First-principles data

formula	system	theory	remark	electronic energy of reaction [eV]	reaction Gibbs energy at 200 °C with all gaseous species at partial pressures of 1 bar [eV]	reaction Gibbs energy at 300 °C with all gaseous species at partial pressures of 1 bar [eV]	reaction Gibbs energy at 400 °C with all gaseous species at partial pressures of 1 bar [eV]
reaction 2 Ni(acac)2(g) + 7 Al(CH3)3(g) + 13/2 H2(g) → Ni2Al3(s) + 4 Al(acac)(CH3)2(g) + 13 CH4(g)	acac: acetylacetonate	rev-vdW-DF2	this method missed its lab check, putting depositions too far uphill	-20.79	-19.04	-18.92	-18.76
the reaction 2 WOCl4(g) + B2H6(g) → W(s) + WO2Cl2(g) + 2 BCl3(g) + 3 H2(g)	-	r²SCAN+rVV10//rev-vdW-DF2	this method missed its lab check, putting depositions too far uphill	-0.80	-2.95	-3.31	-3.68
reaction Cu(hfac)(cod)(g) + 7/6 [AlH(CH3)2]3(g) → CuAl2(s) + Al(hfac)(CH3)2(g) + 1/2 Al(CH3)3(g) + cod(g) + 7/2 CH4(g)	cod: 1,5-cyclooctadiene, hfac: hexafluoroacetylacetonate	rev-vdW-DF2	this method missed its lab check, putting depositions too far uphill	-3.33	-5.39	-5.84	-6.28
reaction CoH(PF3)4(g) + (CH3)3CNH2(g) → Co(s) + 4 PF3(g) + 1/4 C2H4(g) + HCN(g) + 5/2 CH4(g)	-	optB88-vdW//rev-vdW-DF2	this method missed its lab check, putting depositions too far uphill	3.11	-1.64	-2.53	-3.40
reaction Ni(CH2CHCH2)Cp(g) + 3 CH3CH(CH3)OH(g) → Ni(s) + 3 CH3C(CH3)O(g) + 8/3 CH3CHCH2(g)	-	optB88-vdW//rev-vdW-DF2	this method missed its lab check, putting depositions too far uphill	-0.26	-2.22	-2.58	-2.94
reaction Ir(cod)Cp(g) + 33/2 O2(g) → Ir(s) + 13 CO2(g) + 3/2 H2(g) + 7 H2O(g)	cod: 1,5-cyclooctadiene	rev-vdW-DF2	this method missed its lab check, putting depositions too far uphill	-68.59	-70.94	-71.46	-72.00
reaction Sc(N(CH3)2)3(g) + SiH3N(CH3)2(g) → ScSi(s) + 4 CH3NCH2(g) + 7/2 H2(g)	-	r²SCAN+rVV10//rev-vdW-DF2	this method missed its lab check, putting depositions too far uphill	4.62	0.47	-0.25	-0.97
the reaction MoO2Br2(g) + 3/2 Si2Cl6(g) + 13/2 H2(g) → MoSi2(s) + SiBr2(g) + 9 HCl(g) + 2 H2O(g)	-	optB88-vdW//rev-vdW-DF2	this method missed its lab check, putting depositions too far uphill	6.70	4.62	4.13	3.65
reaction 5 MoH2Cp2(g) + 6 SiH2I2(g) → Mo5Si3(s) + 10 CpH(g) + 3 SiI4(g) + 6 H2(g)	-	r²SCAN+rVV10//rev-vdW-DF2	this method missed its lab check, putting depositions too far uphill	-1.92	-6.96	-8.05	-9.11
reaction Co(iPr-amd)2(g) + 2/3 Si3H8(g) → CoSi2(s) + 2 HiPr-amd(g) + 5/3 H2(g)	HiPr-amd: N,N'-diisopropylacetamidine, iPr-amd: N,N'-diisopropylacetamidinate	r²SCAN+rVV10//rev-vdW-DF2	this method missed its lab check, putting depositions too far uphill	-3.12	-4.20	-4.44	-4.69
the reaction Al(CH3CH(CH2)CH3)3(g) + Ru(C6H6)(chd)(g) → RuAl(s) + 2 C6H6(g) + 3 CH3C(CH2)CH3(g) + 5/2 H2(g)	chd: 1,3-cyclohexadiene	RPBE//rev-vdW-DF2	this method missed its lab check, putting depositions too far uphill	-1.22	-5.61	-6.39	-7.17
reaction Ni(CH2CHCH2)Cp(g) + 5 AlH3(N(CH3)3)(g) → NiAl3(s) + AlH2Cp(g) + AlH2(CH2CHCH2)(g) + 5 N(CH3)3(g) + 11/2 H2(g)	-	RPBE//rev-vdW-DF2	this method missed its lab check, putting depositions too far uphill	-1.73	-6.02	-6.84	-7.66
the reaction 1/2 [Cu(Me-amd)]2(g) + 1/2 H2(g) → Cu(s) + HMe-amd(g)	HMe-amd: N,N'-dimethylacetamidine, Me-amd: N,N'-dimethylacetamidinate	RPBE//rev-vdW-DF2	this method missed its lab check, putting depositions too far uphill	-0.69	-0.76	-0.79	-0.82
the reaction Pt(acac)2(g) + 23 O3(g) → Pt(s) + 10 CO2(g) + 23 O2(g) + 7 H2O(g)	acac: acetylacetonate	optB88-vdW//rev-vdW-DF2	this method missed its lab check, putting depositions too far uphill	-79.41	-90.16	-92.46	-94.70
reaction Mo((CH3)3CN)2Cl2(g) + 3/2 CH3OH(g) → Mo(s) + 2 CH3C(CH3)NH(g) + 3/2 CO(g) + 2 CH4(g) + 2 HCl(g)	-	optB88-vdW//rev-vdW-DF2	this method missed its lab check, putting depositions too far uphill	3.41	-0.64	-1.37	-2.10
reaction 7.17 W(s) + W(CO)6(g) → 0.1277 W17O47(s) + 6 WC(s)	-	r²SCAN+rVV10//rev-vdW-DF2	this method missed its lab check, putting depositions too far uphill	-12.88	-11.08	-10.67	-10.25
the reaction Ni(CH2CHCH2)Cp(g) + 2 SiH3CH3(g) → NiSi2(s) + CpH(g) + 3/2 C2H2(g) + 7/2 H2(g) + 2 CH3(g)	-	rev-vdW-DF2	this method missed its lab check, putting depositions too far uphill	5.94	2.26	1.61	0.95
reaction Ru(cymene)(chd)(g) + 43/3 O3(g) → Ru(s) + 16 CO2(g) + 11 H2O(g)	chd: 1,3-cyclohexadiene, cymene: p-cymene	RPBE//rev-vdW-DF2	this method missed its lab check, putting depositions too far uphill	-108.77	-116.14	-117.79	-119.42
reaction Ti(CH3)2Cp2(g) + 11 AlH3(N(CH3)3)(g) → Al3Ti(s) + AlCp(g) + 7 AlH2(CH3)(g) + 11 N(CH3)3(g) + 9/2 H2(g)	-	rev-vdW-DF2	this method missed its lab check, putting depositions too far uphill	4.96	-4.00	-5.79	-7.57
reaction TaCp(CO)4(g) + 2 SiH4(g) → TaSi2(s) + 5/2 C2H4(g) + 4 CO(g) + 3/2 H2(g)	-	r²SCAN+rVV10//rev-vdW-DF2	this method missed its lab check, putting depositions too far uphill	2.20	-1.20	-1.91	-2.61
reaction HfF$_{4}$(g) + 4/3 Si$_{3}$H$_{8}$(g) → HfSi$_{2}$(s) + 2 SiF$_{2}$(g) + 16/3 H$_{2}$(g)	-	r²SCAN+rVV10//rev-vdW-DF2	this method missed its lab check, putting depositions too far uphill	2.52	-0.33	-0.87	-1.40
the reaction 4 IrF6(g) + 10 SiH4(g) → Ir4Si5(s) + 5 SiF4(g) + 18 H2(g) + 4 HF(g)	-	RPBE//rev-vdW-DF2	this method missed its lab check, putting depositions too far uphill	-52.86	-59.78	-61.16	-62.58
reaction Co(acac)2(g) → Co(s) + 9/2 C(s) + 2 CO2(g) + 7/2 CH4(g)	acac: acetylacetonate	r²SCAN+rVV10//rev-vdW-DF2	this method missed its lab check, putting depositions too far uphill	-2.51	-5.58	-6.16	-6.72
reaction 9 ZrSi2(s) + Zr(N(CH3)2)3Cp(g) → 7 ZrSi(s) + 11 SiC(s) + 3 ZrN(s) + 23/2 H2(g)	-	optB88-vdW//rev-vdW-DF2	this method missed its lab check, putting depositions too far uphill	-9.44	-16.73	-17.73	-18.74